DFT results

formula; space group; method; result
Na2HfSe2S; C2/m; r2SCAN meta-GGA; "5d-projected electron count per Hf site in the occupied bands 2.5; 4p-projected electron count per Se site in the occupied bands 4.9; normalized first moment of the occupied Se 4p projected density of states about the VBM -1.77 eV; 3p-projected electron count per S site in the occupied bands 4.9; normalized first moment of the occupied S 3p projected density of states about the VBM -2.33 eV"
Y3Fe2Ni7; R-3m; r2SCAN meta-GGA; "4d-projected electron count per Y site in the occupied bands 2.3; mean energy of the filled yttrium 4d states measured from the Fermi level -2.57 eV; 3d-projected electron count per Fe site in the occupied bands 6.6; mean energy of the filled iron 3d states measured from the Fermi level -3.27 eV; 3d-projected electron count per Ni site in the occupied bands 8.8; mean energy of the filled nickel 3d states measured from the Fermi level -2.10 eV"
Sc4FeBi; C2/c; r2SCAN meta-GGA; "6p-projected electron count per Bi site in the occupied bands 4.0; mean energy of the filled bismuth 6p states measured from the Fermi level -3.19 eV"
Ca3Au7Ge4; C2/m; r2SCAN meta-GGA; "5d-projected electron count per Au site in the occupied bands 9.7; mean energy of the filled gold 5d states measured from the Fermi level -4.91 eV; 4s-projected electron count per Ge site in the occupied bands 1.7; mean energy of the filled germanium 4s states measured from the Fermi level -8.74 eV; 4p-projected electron count per Ge site in the occupied bands 3.4; mean energy of the filled germanium 4p states measured from the Fermi level -3.34 eV"
MnScInTe3; P21/m; r2SCAN+rVV10; "3d-projected electron count per Mn site in the occupied bands 5.5; normalized first moment of the occupied Mn 3d projected density of states about the VBM -3.82 eV; 3d-projected electron count per Sc site in the occupied bands 1.7; normalized first moment of the occupied Sc 3d projected density of states about the VBM -2.62 eV; 5s-projected electron count per In site in the occupied bands 1.9; normalized first moment of the occupied In 5s projected density of states about the VBM -3.80 eV"
Ba2AgGaS4; P21/c; r2SCAN+rVV10; "4p-projected electron count per Ga site in the occupied bands 1.8; 3p-projected electron count per S site in the occupied bands 5.1; normalized first moment of the occupied S 3p projected density of states about the VBM -1.95 eV"
NdCuSi; P63/mmc; r2SCAN meta-GGA; "5d-projected electron count per Nd site in the occupied bands 2.1; mean energy of the filled neodymium 5d states measured from the Fermi level -2.45 eV; 3d-projected electron count per Cu site in the occupied bands 9.7; mean energy of the filled copper 3d states measured from the Fermi level -3.40 eV; 3p-projected electron count per Si site in the occupied bands 3.4; mean energy of the filled silicon 3p states measured from the Fermi level -2.27 eV"
WSe2; C2/m; r2SCAN+rVV10; "5d-projected electron count per W site in the occupied bands 4.9; mean energy of the filled tungsten 5d states measured from the Fermi level -3.15 eV; 4p-projected electron count per Se site in the occupied bands 4.3; mean energy of the filled selenium 4p states measured from the Fermi level -3.45 eV"
TmAu2; I4/mmm; r2SCAN meta-GGA; "5d-projected electron count per Tm site in the occupied bands 2.3; mean energy of the filled thulium 5d states measured from the Fermi level -3.17 eV; 5d-projected electron count per Au site in the occupied bands 9.6; mean energy of the filled gold 5d states measured from the Fermi level -4.95 eV"
Pb3Si2B6O16; P-1; r2SCAN meta-GGA; "2p-projected electron count per B site in the occupied bands 1.1; normalized first moment of the occupied B 2p projected density of states about the VBM -5.73 eV; 2p-projected electron count per O site in the occupied bands 5.0; normalized first moment of the occupied O 2p projected density of states about the VBM -3.35 eV"
LaPaSe4; P4/mmm; r2SCAN+rVV10; "5d-projected electron count per La site in the occupied bands 1.8; 4f-projected electron count per La site in the occupied bands 0.2; normalized first moment of the occupied La 4f projected density of states about the VBM -1.70 eV; 6d-projected electron count per Pa site in the occupied bands 2.6; 5f-projected electron count per Pa site in the occupied bands 1.7; normalized first moment of the occupied Pa 5f projected density of states about the VBM -1.95 eV"
La2IrSn; P21/m; r2SCAN meta-GGA; "5s-projected electron count per Sn site in the occupied bands 1.4; mean energy of the filled tin 5s states measured from the Fermi level -7.25 eV; 5p-projected electron count per Sn site in the occupied bands 2.8; mean energy of the filled tin 5p states measured from the Fermi level -1.99 eV"
NiRuRhPt; I-4m2; r2SCAN meta-GGA; "5d-projected electron count per Pt site in the occupied bands 8.8; mean energy of the filled platinum 5d states measured from the Fermi level -4.21 eV"
Ba2CoPaO6; Fm-3m; r2SCAN+U; "5f-projected electron count per Pa site in the occupied bands 1.6; normalized first moment of the occupied Pa 5f projected density of states about the VBM -1.81 eV; 2p-projected electron count per O site in the occupied bands 4.9; normalized first moment of the occupied O 2p projected density of states about the VBM -1.98 eV"
C20H28N4NiO14; P-1; r2SCAN+rVV10; "2p-projected electron count per N site in the occupied bands 3.8; normalized first moment of the occupied N 2p projected density of states about the VBM -6.30 eV; 1s-projected electron count per H site in the occupied bands 0.5; normalized first moment of the occupied H 1s projected density of states about the VBM -7.24 eV; 3d-projected electron count per Ni site in the occupied bands 8.2; normalized first moment of the occupied Ni 3d projected density of states about the VBM -1.04 eV"
CuAlW2O8; P2/c; r2SCAN meta-GGA; "3d-projected electron count per Cu site in the occupied bands 9.6; normalized first moment of the occupied Cu 3d projected density of states about the VBM -1.20 eV; 3p-projected electron count per Al site in the occupied bands 0.6; normalized first moment of the occupied Al 3p projected density of states about the VBM -7.29 eV; 5d-projected electron count per W site in the occupied bands 3.1; normalized first moment of the occupied W 5d projected density of states about the VBM -6.81 eV"
CsLaGeI6; P312; r2SCAN+rVV10; "5p-projected electron count per Cs site in the occupied bands 6.0; normalized first moment of the occupied Cs 5p projected density of states about the VBM -7.45 eV; 5d-projected electron count per La site in the occupied bands 1.7; 4f-projected electron count per La site in the occupied bands 0.2; normalized first moment of the occupied La 4f projected density of states about the VBM -0.92 eV; 4s-projected electron count per Ge site in the occupied bands 2.0"
MnInHfS3; Cmcm; r2SCAN meta-GGA; "3p-projected electron count per S site in the occupied bands 4.7; mean energy of the filled sulfur 3p states measured from the Fermi level -4.51 eV"
ordered Cs0.5Li0.5MgCl3; C2/c; r2SCAN+rVV10; "5p-projected electron count per Cs site in the occupied bands 6.0; normalized first moment of the occupied Cs 5p projected density of states about the VBM -5.65 eV; 3p-projected electron count per Cl site in the occupied bands 5.8; normalized first moment of the occupied Cl 3p projected density of states about the VBM -1.24 eV"
Cs2Gd6N2Te7; C2/m; r2SCAN+rVV10; "5p-projected electron count per Cs site in the occupied bands 6.0; normalized first moment of the occupied Cs 5p projected density of states about the VBM -8.73 eV; 5d-projected electron count per Gd site in the occupied bands 1.7; normalized first moment of the occupied Gd 5d projected density of states about the VBM -2.44 eV; 4f-projected electron count per Gd site in the occupied bands 7.1; normalized first moment of the occupied Gd 4f projected density of states about the VBM -4.63 eV"
Cs2Ge2S5; C2/c; r2SCAN+rVV10; "5p-projected electron count per Cs site in the occupied bands 6.0; normalized first moment of the occupied Cs 5p projected density of states about the VBM -7.25 eV; 4s-projected electron count per Ge site in the occupied bands 1.2; normalized first moment of the occupied Ge 4s projected density of states about the VBM -9.93 eV; 4p-projected electron count per Ge site in the occupied bands 2.2; 3p-projected electron count per S site in the occupied bands 4.7"
V4RuIr5; P4/mmm; r2SCAN meta-GGA; "3d-projected electron count per V site in the occupied bands 3.9; mean energy of the filled vanadium 3d states measured from the Fermi level -2.09 eV; 4d-projected electron count per Ru site in the occupied bands 7.2; mean energy of the filled ruthenium 4d states measured from the Fermi level -3.25 eV; 5d-projected electron count per Ir site in the occupied bands 7.9; mean energy of the filled iridium 5d states measured from the Fermi level -3.60 eV"
NaGaSiS4; Cmcm; r2SCAN meta-GGA; "4s-projected electron count per Ga site in the occupied bands 0.9; normalized first moment of the occupied Ga 4s projected density of states about the VBM -7.69 eV; 4p-projected electron count per Ga site in the occupied bands 1.6; 3p-projected electron count per Si site in the occupied bands 2.1; 3p-projected electron count per S site in the occupied bands 4.7; normalized first moment of the occupied S 3p projected density of states about the VBM -2.61 eV"
La6Sn2SbSe3; C2/m; r2SCAN+rVV10; "4p-projected electron count per Se site in the occupied bands 4.6; mean energy of the filled selenium 4p states measured from the Fermi level -3.98 eV"
Pb2SnCl8; C2/m; r2SCAN+rVV10; "6s-projected electron count per Pb site in the occupied bands 2.0; normalized first moment of the occupied Pb 6s projected density of states about the VBM -5.72 eV; 6p-projected electron count per Pb site in the occupied bands 1.2; 5s-projected electron count per Sn site in the occupied bands 1.1; normalized first moment of the occupied Sn 5s projected density of states about the VBM -8.13 eV; 5p-projected electron count per Sn site in the occupied bands 1.7"
La2Ni4GeP3; P4mm; r2SCAN meta-GGA; "5d-projected electron count per La site in the occupied bands 2.3; 4f-projected electron count per La site in the occupied bands 0.2; mean energy of the filled lanthanum 4f states measured from the Fermi level -2.29 eV; 3d-projected electron count per Ni site in the occupied bands 8.9; mean energy of the filled nickel 3d states measured from the Fermi level -2.17 eV; 4s-projected electron count per Ge site in the occupied bands 1.4"
InP3O9; Cc; r2SCAN meta-GGA; "5s-projected electron count per In site in the occupied bands 0.5; normalized first moment of the occupied In 5s projected density of states about the VBM -6.49 eV; 5p-projected electron count per In site in the occupied bands 0.7; normalized first moment of the occupied In 5p projected density of states about the VBM -4.66 eV; 3p-projected electron count per P site in the occupied bands 1.1; normalized first moment of the occupied P 3p projected density of states about the VBM -5.60 eV"
LaPt4Zn2Al; R-3m; r2SCAN meta-GGA; "5d-projected electron count per La site in the occupied bands 2.2; mean energy of the filled lanthanum 5d states measured from the Fermi level -2.37 eV; 4f-projected electron count per La site in the occupied bands 0.2; mean energy of the filled lanthanum 4f states measured from the Fermi level -1.85 eV; 5d-projected electron count per Pt site in the occupied bands 9.2; mean energy of the filled platinum 5d states measured from the Fermi level -3.38 eV"
C13H7Cl2F4Hg2NO2; P21; r2SCAN+rVV10; "2p-projected electron count per F site in the occupied bands 5.2; normalized first moment of the occupied F 2p projected density of states about the VBM -5.94 eV"
Cu2Au2Sn; P4/mbm; r2SCAN meta-GGA; "5p-projected electron count per Sn site in the occupied bands 2.9; mean energy of the filled tin 5p states measured from the Fermi level -3.96 eV"
Nb9PdAs7; P-6; r2SCAN meta-GGA; "4d-projected electron count per Nb site in the occupied bands 4.4; mean energy of the filled niobium 4d states measured from the Fermi level -2.76 eV; 4d-projected electron count per Pd site in the occupied bands 9.1; mean energy of the filled palladium 4d states measured from the Fermi level -4.05 eV; 4s-projected electron count per As site in the occupied bands 1.4; mean energy of the filled arsenic 4s states measured from the Fermi level -12.28 eV"
Eu2Os3B5; C2; r2SCAN meta-GGA; "5d-projected electron count per Eu site in the occupied bands 1.6; mean energy of the filled europium 5d states measured from the Fermi level -3.25 eV; 4f-projected electron count per Eu site in the occupied bands 6.7; mean energy of the filled europium 4f states measured from the Fermi level -0.43 eV; 5d-projected electron count per Os site in the occupied bands 6.8; mean energy of the filled osmium 5d states measured from the Fermi level -3.59 eV"